At the TM level, a neutral Sn vacancy (site 1 of 2) in Pb3CdSn2Te6 in Pm (24-atom cell) shows a DOS near E$_{F}$ (about ±0.4 eV) of 0.294 states/eV per atom.
According to r²SCAN, SnGeSSe(100) surface in Pmmn (4.0 Å film) (remark: doubtful: it includes the strain energy of another functional's geometry) has an E$_{surf}$ of 0.06 J/m².
At the LDA level, YIr$_{4}$Ga$_{6}$ in I$\bar{4}$2m shows a DOS near E$_{F}$ (about ±0.4 eV) of 0.521 states/eV per atom.
At the GW (G₀W₀@PBEsol) level, Os4SiGe3 in R3 shows an onset energy of strong light absorption (abs. coeff. 10/μm) of 1.249 eV, a power reflection coefficient at 589 nm of 48.91 %, an index of refraction at 589 nm of 4.944, an absorption index k at 589 nm of 1.838, an index of refraction at 193 nm of 3.284 and an absorption index k at 193 nm of 2.423.
At the PBEsol level, indium replacing zinc in PdCuZnAl in P4mm (1 in 8) shows a DOS near E$_{F}$ (about ±0.4 eV) of 0.279 states/eV per atom.
At the PBEsol level, a neutral platinum vacancy (site 2 of 3) in NiPt in P2/m (36-atom cell) shows a DOS near E$_{F}$ (about ±0.4 eV) of 1.493 states/eV per atom, a spin polarization near E$_{F}$ of -40.51 %, a net spin magnetisation per cell of 17.72 Bohr magnetons and a maximum local spin moment of 0.782 Bohr magnetons.
According to HISS, InGaSb$_{2}$(110) surface in Pmc2$_{1}$ (11.6 Å film) has a calculated E$_{g}$ of 1.27 eV. Experimentally, bulk Ga0.5In0.5Sb (alloy, F-43m) has a band gap of 0.43 eV.
According to LDA, Ba2PbSrO4 in Cmmm has an average volume per atom of 18.4 Å^3/atom.